Computed values

W2C [No. 162], Nb diffusion by exchange with a vacancy, substitutional on the W site, paired with a W vacancy, chemical potentials limited by the elemental phases or spontaneous vacancy formation, competing compounds neglected; PBEsol on r2SCAN geometries (remark: the same calculation in r2SCAN missed its lab check; diffusion in real samples may be far faster); activation energy of diffusion with equilibrium vacancies, W-rich 4.98 eV; activation energy of diffusion with equilibrium vacancies, C-rich 4.88 eV
MoSi2 [No. 139], Pd diffusion by exchange with a vacancy, substitutional on the Mo site, paired with a Mo vacancy, chemical potentials limited by the elemental phases or spontaneous vacancy formation, competing compounds neglected; RPBE on r2SCAN geometries (remark: the same calculation in r2SCAN missed its lab check; may not be converged with the cell's size; an upper bound; diffusion in real samples may be far faster); activation energy of diffusion with equilibrium vacancies, Mo-rich 9.12 eV; activation energy of diffusion with equilibrium vacancies, Si-rich 7.74 eV
ZrB2 [P6/mmm], In migration by the vacancy mechanism, on Zr's site, paired with a vacancy of Zr, rich limits set by the pure elements or spontaneous vacancies, ignoring other compounds; PBEsol on r2SCAN geometries (remark: the same calculation in r2SCAN missed its lab check; may not be converged with the cell's size; diffusion in real samples may be far faster); activation energy of diffusion with equilibrium vacancies, Zr-rich 10.92 eV; activation energy of diffusion with equilibrium vacancies, B-rich 7.68 eV
TiRu [No. 221], Ga diffusion by exchange with a vacancy, substitutional on the Ti site, paired with a Ti vacancy, chemical potentials limited by the elemental phases or spontaneous vacancy formation, competing compounds neglected; r²SCAN (remark: this method missed its lab check; an upper bound; diffusion in real samples may be far faster); activation energy of diffusion with equilibrium vacancies, Ru-rich 4.98 eV; activation energy of diffusion with equilibrium vacancies, Ti-rich 6.68 eV